Simulation summary

## Al0.75Sc0.25N:Gd (2.08 cat%), layered hexagonal structure with the layers fixed flat, fully relaxed, single Al35Sc12GdN48 SQS
r2SCAN results
remark: not checked against measurements
E − E_wz: 134.3 meV per formula unit

## amorphous Ga-Zn oxide (Ga:Zn = 1:2), Zn atom (bonded to 4 O; 3.32 Å from the defect) at an O vacancy holding one H (charge -1; as H on metal; the missing O was bonded to 4 Zn; nearest metals Zn at 1.6 Å, Zn at 1.8 Å, Zn at 1.9 Å, Zn at 2.1 Å and Zn at 2.9 Å)
HSE06 on r2SCAN geometries results
remark: such values missed their lab check; a learned potential made the glass; it may ionize in a larger cell; metals trap two of the electrons, and in HSE06 such forms are almost never as stable as charge +1; the sign means little, as η is near 1
C_Q(⁶⁷Zn): 31.7 MHz